DFT results

Al<sub>3</sub>Pd<sub>2</sub> [P-3m1], defect pair of interstitial N and an Al vacancy defect, vacancy on the 2d Al site, in a hole beside the vacant site / PBEsol + defect scattering theory (remark: not checked against measurements; another form may be the real one; only metastable, as the same atoms are lower as a pair; another form has nearly the same energy) / direction-averaged residual resistivity per atomic percent in the dilute limit: 34.9 μΩ cm per at.%
AuAl [P21/m], rearranged defect that replaces one Al with Cl, cell with β = 92° / RPBE + defect scattering theory (remark: not checked against measurements; less reliable, as a host atom has left its site; another form has nearly the same energy) / direction-averaged residual resistivity per atomic percent in the dilute limit: 29.1 μΩ cm per at.%
Al<sub>5</sub>Mo [R-3c], defect pair of interstitial N and an Al vacancy defect, vacancy on the 12c Al site, in a hole beside the vacant site / RPBE + defect scattering theory (remark: not checked against measurements; probably only metastable against splitting into two defects) / direction-averaged residual resistivity per atomic percent in the dilute limit: 29.9 μΩ cm per at.%
AlZr<sub>3</sub> [Pm-3m], defect pair of interstitial N and an Al vacancy defect / RPBE + defect scattering theory (remark: not checked against measurements; probably only metastable against splitting into two defects) / residual resistivity increase per at.% of defects, dilute limit: 18.2 μΩ cm per at.%
CoSi2 [Fm-3m], interstitial Mo next to a vacancy of Co, in a hole beside the vacant site / PBEsol + defect scattering theory (remark: not checked against measurements) / residual resistivity increase per at.% of defects, dilute limit: 23.6 μΩ cm per at.%
Al<sub>2</sub>Au [Fm-3m], N at a vacancy of Au near Au on Al's site / PBEsol + defect scattering theory (remark: not checked against measurements; spin-orbit coupling would change it) / residual resistivity increase per at.% of defects, dilute limit: 20.3 μΩ cm per at.%
OsAl [Pm-3m], rearranged defect that replaces one Al with N / RPBE + defect scattering theory (remark: not checked against measurements; may depend on the cell's size; spin-orbit coupling would change it; probably only metastable against splitting into two defects) / residual resistivity increase per at.% of defects, dilute limit: 16.5 μΩ cm per at.%
Nb [Im-3m], defect pair of interstitial N and a lattice vacancy / LAK + defect scattering theory / residual resistivity increase per at.% of defects, dilute limit: 9.20 μΩ cm per at.%
Al3Y [P63/mmc], interstitial C next to a vacancy of Al / PBEsol + defect scattering theory (remark: not checked against measurements; probably only metastable against splitting into two defects; another form has nearly the same energy) / direction-averaged residual resistivity per atomic percent in the dilute limit: 33.6 μΩ cm per at.%
RhSi [Pnma], one added atom of phosphorus, having taken the site of one Si, which it pushed off / LAK + defect scattering theory (remark: not checked against measurements; only the initial slope, as a whole at.% may add far less; less reliable, as a host atom has left its site; may depend on the cell's size; probably only metastable against splitting into two defects; may not be converged with the cell's size) / direction-averaged residual resistivity per atomic percent in the dilute limit: 225 μΩ cm per at.%
NiSi<sub>2</sub> [Fm-3m], P on Si's site near Si on Ni's site / RPBE + defect scattering theory (remark: not checked against measurements; the real crystal may never be dilute in its defects) / residual resistivity increase per at.% of defects, dilute limit: 19.5 μΩ cm per at.%
Al3Ta [I4/mmm], added Ta atom, having taken the site of one Al, which it pushed off, D022 structure / LAK + defect scattering theory (remark: not checked against measurements; only the initial slope, as a whole at.% may add far less; may not be converged with the cell's size; a host atom left its site as it relaxed; spin-orbit coupling would change it) / direction-averaged residual resistivity per atomic percent in the dilute limit: 155 μΩ cm per at.%
Al6Re [Cmcm], interstitial C next to a vacancy of Re / LAK + defect scattering theory (remark: not checked against measurements; only the initial slope, as a whole at.% may add far less; a host atom left its site as it relaxed; may depend on the cell's size) / direction-averaged residual resistivity per atomic percent in the dilute limit: 183 μΩ cm per at.%
Al<sub>3</sub>Sc [Pm-3m], defect pair of interstitial B and a Sc vacancy defect / PBEsol + defect scattering theory (remark: not checked against measurements) / residual resistivity increase per at.% of defects, dilute limit: 20.8 μΩ cm per at.%
AlCu [C2/m], off-center N_Cu, the 4i Cu site whose nearest neighbor is Al at 2.38 Å, cell with β = 125° / r²SCAN + defect scattering theory (remark: not checked against measurements; another form may be the real one; another form has nearly the same energy) / direction-averaged residual resistivity per atomic percent in the dilute limit: 19.9 μΩ cm per at.% / Δρ<sub>0</sub>,a/c in the dilute limit: 26.9 μΩ cm per at.% / specific residual resistivity along the b axis (dilute limit): 15.5 μΩ cm per at.% / specific residual resistivity along the c axis (dilute limit): 17.7 μΩ cm per at.%
PdSi [Pnma], interstitial O / r²SCAN + defect scattering theory (remark: not checked against measurements; another form may be the real one) / specific residual resistivity along the b axis (dilute limit): 27.1 μΩ cm per at.%
Ru<sub>2</sub>Si [Pnma], defect pair of interstitial N and a Ru vacancy defect, vacancy on the 4c Ru site whose nearest neighbor is Si at 2.45 Å / RPBE + defect scattering theory (remark: not checked against measurements) / direction-averaged residual resistivity per atomic percent in the dilute limit: 51.2 μΩ cm per at.%
AlNb<sub>3</sub> [Pm-3n], rearranged configuration of N initially on the Nb site / r²SCAN + defect scattering theory (remark: not checked against measurements; the lattice has imaginary phonons in one or more functionals; may not be converged with the cell's size; a host atom left its site as it relaxed; may depend on the cell's size) / residual resistivity increase per at.% of defects, dilute limit: 64.1 μΩ cm per at.%
Al<sub>8</sub>Mo<sub>3</sub> [C2/m], one added atom of molybdenum, having taken the site of one Al, which it pushed off, cell with β = 101° / RPBE + defect scattering theory (remark: not checked against measurements; only the initial slope, as a whole at.% may add far less; may not be converged with the cell's size; less reliable, as a host atom has left its site) / direction-averaged residual resistivity per atomic percent in the dilute limit: 11400 μΩ cm per at.%
NiSi [Pnma], off-center O_Si / LAK + defect scattering theory (remark: not checked against measurements) / direction-averaged residual resistivity per atomic percent in the dilute limit: 28.3 μΩ cm per at.%
Al<sub>3</sub>Ni [Pnma], rearranged defect that replaces one Al with N / r²SCAN + defect scattering theory (remark: not checked against measurements) / direction-averaged residual resistivity per atomic percent in the dilute limit: 54.0 μΩ cm per at.% / Δρ<sub>0</sub>,a/c in the dilute limit: 56.0 μΩ cm per at.% / specific residual resistivity along the b axis (dilute limit): 42.5 μΩ cm per at.% / specific residual resistivity along the c axis (dilute limit): 63.6 μΩ cm per at.%
Al<sub>3</sub>Ir [P6<sub>3</sub>/mmc], defect pair of interstitial N and an Ir vacancy defect / LAK + defect scattering theory (remark: not checked against measurements; the lattice has imaginary phonons in one or more functionals; a host atom left its site as it relaxed; may depend on the cell's size) / direction-averaged residual resistivity per atomic percent in the dilute limit: 87.5 μΩ cm per at.%
Al<sub>3</sub>Zr [I4/mmm], defect pair of interstitial C and an Al vacancy defect, vacancy on the 4c Al site, D023 structure / LAK + defect scattering theory (remark: not checked against measurements) / direction-averaged residual resistivity per atomic percent in the dilute limit: 21.6 μΩ cm per at.%
Al<sub>2</sub>Lu [Fd-3m], one added atom of lutetium, having taken the site of one Al, which it pushed off / RPBE + defect scattering theory (remark: not checked against measurements; less reliable, as a host atom has left its site) / residual resistivity increase per at.% of defects, dilute limit: 49.4 μΩ cm per at.%